First-principles data

Formula & Space group & System & Functional & d_min(Fe–X) at the site nearest the fault plane, X = any neighboring atom [angstrom] & Fe nearest-neighbour distance far from the fault plane [angstrom] & V_rel (far from the fault) [Å³] \\
\hline
hafnium & P63/mmc & Fe substituting for Hf at the I2 intrinsic stacking fault on (0001) & DFT (r2SCAN) & 3.092 & 3.075 & -9.1 \\